| Crystal | Space group | System | Theory | Calculated band gap Eg [eV] |
|---|---|---|---|---|
| TiPbO2S | P4mm | at 5 GPa | r²SCAN | 1.03 |
| TiHf3O8 | P2/m | at 6 GPa | PBE | 2.38 |